First-principles data

r2SCAN+D3(BJ) run on monoclinic As1 P1 Te3 in C2/m, monoclinic finished: hole effective mass (harmonic mean over directions) = 0.131 mₑ
GLLB-SC run on orthorhombic Ge1 Te4 Zr1 in Cmc2₁, orthorhombic finished: hole effective mass (harmonic mean over directions) = 0.409 mₑ
mBJ run on CdSnSi2O7 in C2 finished: hole effective mass (harmonic mean over directions) = 1.918 mₑ
PBE+D3(BJ) run on rhombohedral S1 Sb2 Se1 Te1 in R3m, rhombohedral finished: hole effective mass (harmonic mean over directions) = 0.206 mₑ, G_VRH = 24.63 GPa, polycrystalline Young's modulus (Hill) = 61.05 GPa, stiffness matrix element C11 = 86.88 GPa, stiffness matrix element C12 = 27.66 GPa
DFT (PBEsol) run on monoclinic Bi3 Cu4 S8 Sb1 in Pm, monoclinic finished: hole effective mass (harmonic mean over directions) = 1.147 mₑ, ΔE_mix vs. Pnma CuBiS₂ and Pnma CuSbS₂ = 1.085 meV/atom
PBE+rVV10L run on Cs4NaLiSb2Cl12 in I4/mmm finished: hole effective mass (harmonic mean over directions) = 0.344 mₑ
PBE+D3(BJ) run on Mo2S3Te in Cm, sheet, 1 layer (remark: doubtful) finished: hole effective mass (harmonic mean over directions) = 0.777 mₑ
optB88-vdW run on trigonal Ge2 S5 Sb1 Sc1 in P3m1, trigonal, ultrathin sheet, number of layers: 1 finished: hole effective mass (harmonic mean over directions) = 0.645 mₑ
DFT (PBEsol) run on rhombohedral Al2 Bi1 La1 O6 in R3, rhombohedral finished: hole effective mass (harmonic mean over directions) = 2.078 mₑ, ΔE_mix vs. R3c BiAlO₃ and R3c LaAlO₃ = 3.990 meV/atom
PBE+D3(BJ) run on rhombohedral MoS₂, ultrathin sheet, 5 layers thick finished: hole effective mass (harmonic mean over directions) = 0.689 mₑ
WC run on rhombohedral Ga1 In1 S1 Se1 in R3m, rhombohedral finished: hole effective mass (harmonic mean over directions) = 0.250 mₑ
r2SCAN+rVV10 run on WMo3S8 in Cm, sheet, 2 layers finished: hole effective mass (harmonic mean over directions) = 1.036 mₑ